When tetragonal Fe6IrPt (space group P4/mmm) is calculated with r²SCAN, the 3d orbital population per Fe atom (occupied states) is 6.7, the band center ε_3d − EF of occupied Fe states is -2.98 eV, the 5d orbital population per Ir atom (occupied states) is 8.1, the band center ε_5d − EF of occupied Ir states is -3.61 eV, the 5d orbital population per Pt atom (occupied states) is 9.0 and the band center ε_5d − EF of occupied Pt states is -4.50 eV.
We ran r²SCAN on hexagonal InPtTh (space group P-62m) and found that its 5s orbital population per In atom (occupied states) is 1.1, its band center ε_5s − EF of occupied In states is -6.00 eV, its 5p orbital population per In atom (occupied states) is 2.1 and its band center ε_5p − EF of occupied In states is -2.73 eV.
When tetragonal Ba2Ge3PdPt4 (space group P-4m2) is calculated with r²SCAN, the 4s orbital population per Ge atom (occupied states) is 1.6, the band center ε_4s − EF of occupied Ge states is -8.82 eV, the 4p orbital population per Ge atom (occupied states) is 2.9 and the band center ε_4p − EF of occupied Ge states is -3.60 eV.
When monoclinic BaSnTe3 (space group C2/m) is calculated with r²SCAN+rVV10, the 5p orbital population per Ba atom (occupied states) is 6.0, the occupied Ba 5p band center relative to the valence band maximum is -13.24 eV, the 5s orbital population per Sn atom (occupied states) is 1.4, the occupied Sn 5s band center relative to the valence band maximum is -7.79 eV, the 5p orbital population per Sn atom (occupied states) is 2.2 and the 5s orbital population per Te atom (occupied states) is 1.8.
When Eu2AlSbO7 (space group Imma) is calculated with r²SCAN, the 5s orbital population per Sb atom (occupied states) is 0.7, the occupied Sb 5s band center relative to the valence band maximum is -8.79 eV, the 5p orbital population per Sb atom (occupied states) is 1.1, the occupied Sb 5p band center relative to the valence band maximum is -5.58 eV, the 2p orbital population per O atom (occupied states) is 5.0 and the occupied O 2p band center relative to the valence band maximum is -3.05 eV.
When tetragonal Bi2LaZn (space group I4/mmm) is calculated with r²SCAN+rVV10, the 5d orbital population per La atom (occupied states) is 2.2, the 4f orbital population per La atom (occupied states) is 0.2, the band center ε_4f − EF of occupied La states is -1.51 eV, the 3d orbital population per Zn atom (occupied states) is 10, the band center ε_3d − EF of occupied Zn states is -8.14 eV and the 6s orbital population per Bi atom (occupied states) is 1.7.
When monoclinic Ba2PSbZn (space group P2_1/m) is calculated with r²SCAN+rVV10, the 5p orbital population per Ba atom (occupied states) is 6.0, the occupied Ba 5p band center relative to the valence band maximum is -13.41 eV, the 3d orbital population per Zn atom (occupied states) is 10, the occupied Zn 3d band center relative to the valence band maximum is -7.24 eV, the 5s orbital population per Sb atom (occupied states) is 1.8 and the occupied Sb 5s band center relative to the valence band maximum is -8.79 eV.
We ran r²SCAN on monoclinic CdF8Tl2 (space group C2/m) and found that its 2p orbital population per F atom (occupied states) is 5.6 and its occupied F 2p band center relative to the valence band maximum is -1.71 eV.
We ran r²SCAN+U on rhombohedral BiInNi2O6 (space group R3) and found that its 6s orbital population per Bi atom (occupied states) is 1.1, its occupied Bi 6s band center relative to the valence band maximum is -9.22 eV, its 6p orbital population per Bi atom (occupied states) is 1.1, its occupied Bi 6p band center relative to the valence band maximum is -4.49 eV, its 3d orbital population per Ni atom (occupied states) is 8.2 and its occupied Ni 3d band center relative to the valence band maximum is -2.43 eV.
When Y6WBi2 (space group P-62m) is calculated with r²SCAN+rVV10, the 4d orbital population per Y atom (occupied states) is 2.0, the band center ε_4d − EF of occupied Y states is -1.56 eV, the 5d orbital population per W atom (occupied states) is 5.1, the band center ε_5d − EF of occupied W states is -1.25 eV, the 6s orbital population per Bi atom (occupied states) is 1.6 and the band center ε_6s − EF of occupied Bi states is -11.31 eV.
We ran r²SCAN+rVV10 on monoclinic CeRb3Sc2Se6 (space group C2/m) and found that its 4p orbital population per Se atom (occupied states) is 4.9 and its occupied Se 4p band center relative to the valence band maximum is -2.97 eV.
When cubic F6GaLa (space group Fm-3m) is calculated with r²SCAN, the 5d orbital population per La atom (occupied states) is 0.8, the occupied La 5d band center relative to the valence band maximum is -1.58 eV, the 4f orbital population per La atom (occupied states) is 0.2, the occupied La 4f band center relative to the valence band maximum is -0.97 eV, the 4s orbital population per Ga atom (occupied states) is 0.4 and the occupied Ga 4s band center relative to the valence band maximum is -4.48 eV.
When monoclinic C10H18F6N4Si (space group P2_1/c) is calculated with r²SCAN+rVV10, the 2p orbital population per C atom (occupied states) is 2.9, the occupied C 2p band center relative to the valence band maximum is -4.78 eV, the 2p orbital population per F atom (occupied states) is 5.7 and the occupied F 2p band center relative to the valence band maximum is -2.93 eV.
When LaIr2Si2 (space group I4/mmm) is calculated with r²SCAN, the 5d orbital population per La atom (occupied states) is 2.3, the band center ε_5d − EF of occupied La states is -3.21 eV, the 4f orbital population per La atom (occupied states) is 0.2, the band center ε_4f − EF of occupied La states is -2.39 eV, the 5d orbital population per Ir atom (occupied states) is 8.0 and the band center ε_5d − EF of occupied Ir states is -3.77 eV.
When LaCuAgSn2 (space group I-4m2) is calculated with r²SCAN, the 4d orbital population per Ag atom (occupied states) is 9.8, the band center ε_4d − EF of occupied Ag states is -5.49 eV, the 5s orbital population per Sn atom (occupied states) is 1.4, the band center ε_5s − EF of occupied Sn states is -7.83 eV, the 5p orbital population per Sn atom (occupied states) is 3.1 and the band center ε_5p − EF of occupied Sn states is -2.83 eV.
When monoclinic CrMnO6Y2 (space group P2_1/c) is calculated with r²SCAN+U, the 4d orbital population per Y atom (occupied states) is 1.2, the occupied Y 4d band center relative to the valence band maximum is -4.11 eV, the 3d orbital population per Mn atom (occupied states) is 4.9, the occupied Mn 3d band center relative to the valence band maximum is -4.09 eV, the 3d orbital population per Cr atom (occupied states) is 4.1 and the occupied Cr 3d band center relative to the valence band maximum is -2.62 eV.